Zr2Nb4Al3C3 (C2/c)
functional: r2SCAN meta-GGA
resistivity–mean free path product along the worst axis: 41.4 ×10⁻¹⁶ Ω m²